1. cleavage of free GaH<sub>2</sub>(NiPr<sub>2</sub>)⁺ into GaH<sub>2</sub> and NiPr<sub>2</sub> with the charge remaining on GaH<sub>2</sub>: ωB97M-V//ωB97X-D3(BJ) (remark: not checked against measurements) dissociation energy (T = 0 K) 2.89 eV
2. gas-phase dissociation n-C6H14⁺ → nBu⁺ (rearranged) + C2H5, parent molecule: hexane: ωB97M-V//ωB97X-D3(BJ) (remark: not checked against measurements) dissociation energy (T = 0 K) 0.80 eV
3. the gas-phase dissociation MoO2MeCl⁺ (rearranged) → Mo(O)MeCl⁺ + O: ωB97M-V//ωB97X-D3(BJ) (remark: not checked against measurements) dissociation energy (T = 0 K) 5.35 eV
4. gas-phase dissociation Ga(OMe)3⁺ (rearranged) → Ga(OMe)2⁺ + OCH3: ωB97M-V//ωB97X-D3(BJ) (remark: not checked against measurements) dissociation energy (T = 0 K) 2.16 eV
5. gas-phase dissociation HfCpMe2⁻ → HfMe2⁻ + Cp: ωB97M-V//ωB97X-D3(BJ) (remark: not checked against measurements) dissociation energy (T = 0 K) 4.36 eV
6. reaction HfF<sub>2</sub>Cl⁺(g) → HfFCl(g) + F⁺(g): ωB97M-V//ωB97X-D3(BJ) (remark: not checked against measurements) dissociation energy (T = 0 K) 16.18 eV
7. the gas-phase dissociation AlCl(AsH3)⁺ → AlCl + AsH3⁺: ωB97M-V//ωB97X-D3(BJ) (remark: not checked against measurements) dissociation energy (T = 0 K) 1.94 eV
8. gas-phase dissociation LaCl2(NMe2)⁺ → LaCl(NMe2) + Cl⁺: ωB97M-V//ωB97X-D3(BJ) (remark: not checked against measurements) dissociation energy (T = 0 K) 10.84 eV
9. GaH<sub>2</sub>⁺ + F dissociation channel of the isolated, rearranged GaH<sub>2</sub>F⁺ ion: ωB97M-V//ωB97X-D3(BJ) (remark: not checked against measurements) dissociation energy (T = 0 K) 3.31 eV
10. gas-phase dissociation SiH3(NHtBu)⁺ → SiH2(NHtBu)⁺ + H: ωB97M-V//ωB97X-D3(BJ) (remark: not checked against measurements) dissociation energy (T = 0 K) 1.62 eV
11. gas-phase dissociation AlCl2(dmae)⁺ → AlCl2⁺ + dmae, dmae: 2-dimethylaminoethoxo: ωB97M-V//ωB97X-D3(BJ) (remark: not checked against measurements) dissociation energy (T = 0 K) 4.62 eV
12. gas-phase dissociation BMe2I⁻ → BMeI + CH3⁻: ωB97M-V//ωB97X-D3(BJ) (remark: not checked against measurements; the ion is at best metastable) dissociation energy (T = 0 K) 4.43 eV